Simulation summary

ωB97M-V/SMD//B3LYP-D4 gives the second transition state in the aqueous cleavage of the Si-O bond of Si(OH)3-OAl(OH)3⁻ (a cluster model of a silicate of Al) by water (helped by H3PO4) (3 further explicit waters, etchant at 1 mol/L, associative path; at this point: H transfer) a Si-O WBO (bond to leaving group) of 0.41, a central Si atomic charge (IAO) of 1.88 e and a net atomic charge of the leaving O from IAO population analysis of -0.85 e.

HSE06 on r2SCAN geometries predicts that a Zn atom (bonded to 4 O; 2.74 Å from the defect) at interstitial H (charge -1; as a hydroxyl; nearest metals Ga at 2.4 Å, Zn at 2.5 Å, Zn at 2.5 Å, Zn at 2.7 Å and Ga at 2.7 Å) in amorphous In-Ga-Zn oxide (In:Ga:Zn = 1:3:2) (remark: such values missed their lab check; a learned potential made the glass; metals trap two of the electrons, and in HSE06 such forms are almost never as stable as charge +1; includes a lasting rearrangement of the glass; the sign means little, as η is near 1) has a nuclear quadrupole coupling constant C_Q of ⁶⁷Zn of 8.6 MHz.

r2SCAN+rVV10//rev-vdW-DF2 gives breakdown of CCHCHCC already adsorbed on molybdenum (110) into CHCC* and CHC* (remark: the same calculation in rev-vdW-DF2 missed its lab check) a forward activation barrier from the adsorbed reactant of 1.03 eV.

r2SCAN meta-GGA predicts that an additional O atom in a-Ti35Si22N43 (mean over cells, most stable site half filled in equilibrium with ideal triplet O2 gas) (remark: not checked against measurements; a site's energy may be too low, if the glass itself settled; a most stable site has a host atom moved to another place, and a lower one may have been missed; a learned potential made the glass) has a log₁₀(p/bar) of the gas at 25 °C of -133.9, a log₁₀(p/bar) of the gas at 100 °C of -105.1 and a log₁₀(p/bar) of the gas at 400 °C of -54.0.

r2SCAN meta-GGA predicts that wurtzite Al0.67Sc0.33N with B on 16.7% of the cation sites ((0001) film at +2% biaxial strain, one quasi-random Al24Sc16B8N48 cell, single domain) (remark: not checked against measurements) has a stiffness matrix element C11 of 252 GPa, a stiffness matrix element C12 of 122 GPa, a stiffness matrix element C13 of 115 GPa, a stiffness matrix element C33 of 172 GPa and a stiffness matrix element C44 of 104 GPa.

optB88-vdW//rev-vdW-DF2 gives Al(N(CH3)2)2(dmap) adsorbed on Al/Ni-terminated NiAl(110) (dmap: 1-dimethylamino-2-propoxide) (remark: the same calculation in rev-vdW-DF2 missed its lab check on binding energies) a harmonic-oscillator adsorption free energy at 10 Pa, 200 °C of -0.96 eV, a harmonic-oscillator adsorption free energy at 10 Pa, 300 °C of -0.62 eV and a harmonic-oscillator adsorption free energy at 10 Pa, 400 °C of -0.28 eV.

DFT-LDA gives non-polar orthorhombic (Pbcn) HfO2 with Ce on 6.25% of the cation sites (clamped to the polar phase's (001) plane at +2% biaxial strain, in its own lowest orientation, one quasi-random Hf30Ce2O64 cell) (remark: not checked against measurements) a short lattice constant of the pseudocubic cell of 5.106 Å, an intermediate edge length of the pseudocubic cell of 5.304 Å and a longest pseudocubic lattice constant of 5.463 Å.

B3LYP-D4/C-PCM predicts that the fourth intermediate in the aqueous cleavage of the Ge-O bond of GeCl3-OGeH3 (a cluster model of GeO2) by H2O2 (keeping its O-O bond) (3 further explicit waters, etchant at 1 mol/L, associative path; at this point: adduct) has a Ge-O bond distance (bond to the leaving group) of 1.959 Å.